IrRuGeSi (Pmn21) by PET-OMat-S (machine-learned potential) -> shear modulus (Hill average) 90.56 GPa, Young's modulus (Hill average) 236.0 GPa
TaTiSiGe (Pmmm) by PET-OMat-S (machine-learned potential) -> shear modulus (Hill average) 54.08 GPa, Young's modulus (Hill average) 144.3 GPa
gallium antimonide (GaSb) (F-43m), cell parameters taken from InSb by LDA -> shear modulus (Hill average) 23.48 GPa, Young's modulus (Hill average) 49.81 GPa, elastic constant C11 45.14 GPa, elastic constant C12 5.79 GPa, elastic constant C44 26.41 GPa, Poisson's ratio (Hill average) 0.061; vs measured: unstrained GaSb (F-43m): shear modulus 34 GPa (polycrystal, 298 K), C44 43.4 GPa; unstrained GaSb (ZnS type, F-43m): C11 88.5 GPa (single crystal, adiabatic), C12 40.4 GPa (single crystal, adiabatic); unstrained GaSb (sphalerite, F-43m): Young's modulus 76 GPa, Poisson's ratio 0.3
CdSb2 (P2_1/m) by PET-MAD-S 1.6 (machine-learned potential) -> shear modulus (Hill average) 18.58 GPa, Young's modulus (Hill average) 47.89 GPa, Poisson's ratio (Hill average) 0.289, longitudinal speed of sound in a polycrystal 3.003 km/s, transverse speed of sound in a polycrystal 1.637 km/s, elastic Debye temperature 178.1 K